Calculated properties

According to HSE06+D3(BJ), AlSBr (C2/m) has a calculated lowest direct band-gap energy E_dir of 4.320 eV.

At the HSE06 hybrid DFT level, Mg₆SnO₈ (Fm3̄m) shows a calculated lowest direct band-gap energy E_dir of 5.576 eV.

According to HSE06 hybrid DFT, SrMg₂Se₃ (Immm) has a calculated lowest direct band-gap energy E_dir of 2.738 eV and a hole effective mass mh* harmonically averaged over directions of 0.391 m₀.

According to DFT-LDA, Mg₂Cd₃S₄Te (R3m) (on the lattice of Mg2Zn3S4Te) has a calculated lowest direct band-gap energy E_dir of 0.387 eV.

According to r2SCAN meta-GGA, BeCdZn2S4 (Amm2) has a calculated lowest direct band-gap energy E_dir of 2.527 eV.

At the GW (G₀W₀@r2SCAN) level, SrCaMgS3 (C2/c) shows a calculated lowest direct band-gap energy E_dir of 4.727 eV.

According to DFT-LDA, NaAgCdSiTe₄ (I4̄) has a calculated lowest direct band-gap energy E_dir of 0.906 eV.

At the GW (G₀W₀@r2SCAN) level, MgGa₄As₄Se (R3m) (on the lattice of MgAl4As4Se) shows a calculated lowest direct band-gap energy E_dir of 1.366 eV.

According to HSE06 hybrid DFT, TiSiC₂ (P4̄m2) (-2% uniaxial strain along [001]) has a calculated lowest direct band-gap energy E_dir of 1.163 eV.

According to HSE06 hybrid DFT, RbHgScF₆ (P312) (+1.2% uniaxial strain along [11-20]) has a calculated lowest direct band-gap energy E_dir of 5.406 eV.

At the DFT (PBEsol) level, GaAl₅P₆ (P4̄m2) (at 1 GPa) shows a calculated lowest direct band-gap energy E_dir of 1.413 eV.

According to v2-sregTM, ordered AlAs₀.₈Sb₀.₂ (Imm2) has a calculated lowest direct band-gap energy E_dir of 1.055 eV.